First-principles data

diamond cubic Si in Fd-3m, cubic, complex of substitutional aluminum and nickel at an interstitial site, charge 0, spin 1/2, about Cs symmetry, nucleus: Ni with 5 Si at 2.31 to 2.38 Å and 1 Al at 2.36 Å, part of the defect and with the most spin / DD-PBE0 on HSE06 geometries / net unpaired spin inside the atomic Voronoi polyhedron: 0.260 electrons